| Crystal | Symmetry | Method | Remark | Volume per atom [Å3/atom] |
|---|---|---|---|---|
| InAl3AsBi3 | Cm | PET-OMAD-S (machine-learned potential) | - | 30.7 |
| CaMgNi4O8 | I-4 | PBE | - | 10.9 |
| intermetallic W3Au | Fm-3m | r2SCAN | - | 16.4 |
| InLiO (indium lithium oxide) | P4/mmm | PBE | - | 13.8 |
| Zn6P3Br2Cl | P31m | r2SCAN+D4+SOC | - | 23.1 |
| ordered Sn0.5Ge0.5Se2 | I-4 | PET-OMat-S (machine-learned potential) | doubtful: it relaxed to a cell whose proportions differ from the given one's by over 8% | 32.2 |
| IrPd3 | Pm-3m | PET-OMat-S (machine-learned potential) | - | 15.0 |
| TiGe2O6 | C2 | PBEsol | - | 15.2 |
| CsRbPdCl6 (cesium rubidium palladium chloride) | F-43m | MACE-MPA-0 (machine-learned potential) | - | 31.9 |
| Ni6AlSb (nickel aluminum antimonide) | Pmm2 | MACE-MPA-0 (machine-learned potential) | - | 12.1 |
| CeCu2Ge2 (cerium copper germanide) | I4/mmm | MACE-MPA-0 (machine-learned potential) | - | 17.7 |
| SnGeSb2Te5 | Cm | PBE | - | 33.5 |